Computed values

DFT (PBEsol) run on sodium zinc antimonide in #129, Ga(Zn) defect, 1/8 substitution finished: substitution energy E_sub = 0.16 eV
PBE0+D3(BJ)-ATM run on TaNbO5 in #12 (remark: doubtful: it includes the strain energy of another functional's geometry) finished: ΔE_mix vs. Cmmm Ta2O5 and Cmmm Nb2O5 = -0.244 meV atom⁻¹
SCAN run on Hf2ZrSnO8 in #42, neutral Zr(Hf) defect, supercell of 24 atoms finished: calculated maximum gap around the Fermi energy = 4.328 eV, calculated E_LUMO − E_HOMO = 4.328 eV
revPBE run on ordered TiSi0.5Ge0.5 in #187, (010) facet, thickness t = 5.2 Å finished: work function Φ = 3.68 eV
DFT (PBEsol) run on chromium tantalate in #65, (100) facet, thickness t = 9.7 Å finished: work function Φ = 4.80 eV
hybrid DFT (HSE06) run on calcium magnesium silicide in #62, (001) facet, thickness t = 12.4 Å (remark: doubtful: the step to a band edge, which was taken from another method's bands, may not hold here) finished: valence band maximum below the vacuum level = 2.73 eV
DFT (PBEsol) run on ZrTa2C3 in #164, (11-20) facet, thickness t = 9.6 Å finished: density of states within about 0.2 eV of the Fermi energy = 0.346 states/eV per atom
WC run on ordered Ga0.25Al0.75N in #156, Ge(Ga) defect, 1/4 substitution finished: substitution energy E_sub = 2.44 eV
PBE+D3(BJ) run on ordered SnS0.5Se1.5 in #8, atomically thin sheet, 2-layer (remark: doubtful) finished: me* = 0.35 mₑ
WC run on BaCa2As2 in Cmc21 finished: calculated min. direct gap = 0.930 eV
DFT (r2SCAN) run on Rh in Fm-3m, (111) surface, 10.9 Å film finished: surface energy = 2.26 J/m²
DFT (PBEsol) run on Au5Ag, thin (100)-oriented layer, thickness ≈ 14 Å, indexed as {111} in the underlying cubic cell, Pd substituted for the outermost Au finished: work function Φ = 5.32 eV